Simulation summary

- reaction Ir(cod)(Cp)* → Ir(Cp)* + cod* on Ir(211), cod: 1,5-cyclooctadiene: harmonic transition-state theory on r2SCAN+rVV10//rev-vdW-DF2 (remark: the same calculation in rev-vdW-DF2 missed its lab check on barriers; the barrier may be far too high, as the path may not begin at the reactant's lowest pose; only an estimate, as no saddle converged) log10 k_b (s⁻¹ per site, unit coverages) at 300 °C -44.3, log10 of the reaction probability per incident gas molecule at 300 °C -5.9